DFT results

crystal	symmetry	case	method	remark	result	experiment
Ge₂SiP₃	#8	ultrathin sheet, 1 layer	PBE+D3(BJ)	-	formation energy 0.03 eV per atom	-
Bi₂SSe₂	#166	ultrathin sheet, 1 layer	LDA	-	electron affinity 5.32 eV	-
zinc-blende CdO(110) slab	-	7.3 Å film	RPBE+D3	doubtful: it includes the strain energy of another functional's geometry	surface energy 0.90 J/m²	CdO (Fm-3m): mean surface energy 0.5 J/m² (rough surface enthalpy from heat of dissolution of powder, heat of solution calorimetry)
Sn₃SSe₅	#8	-	r²SCAN+D3(BJ)	-	formation energy -0.46 eV per atom	-
FeCoNi	Imm2	(010) surface, 5.3 Å film	PBEsol	-	mean distance to the nearest neighbour 2.433 Å; distance between the film's outermost nuclei 3.478 Å; shortest distance between two atoms 2.426 Å	-
Fe₂As	#129	Pt at the Fe position (12-fold site), 1 in 16	vdW-DF-cx	-	density of states within about 0.4 eV of the Fermi level 0.934 states/eV per atom; spin polarisation near the Fermi level -25.44 %; net spin moment of the cell 35.43 μB; largest spin moment on one atom 2.691 μB	-
Ag₂CoSn(110) slab	#216	4.5 Å film	PET-OMat-S (machine-learned potential)	-	surface energy 0.64 J/m²	-
WHfS₂Te₂	#187	Cl at the Te position, 1 in 8	PBE+D3(BJ)	-	lattice constant a 3.275 Å; lattice constant c 13.77 Å; mean distance from the doped site to its 12 nearest neighbours 3.308 Å; change in volume per atom 0.151 %	-
CoMoS₂Se₂	#8	ultrathin sheet, 1 layer	PBE	-	work function 4.89 eV	-
Ir₂AlSi₂(101̄0) slab	#164	7.1 Å film	PBE	-	work function 4.89 eV	-
Hg₂SSe	#186	-	PBE	-	formation energy -0.21 eV per atom	-
open-framework Si (Si24)	Cmcm	neutral Si vacancy (site 2 of 3), 36-atom cell, from the pure elements	MACE-MPA-0 (machine-learned potential)	-	formation energy 2.64 eV	-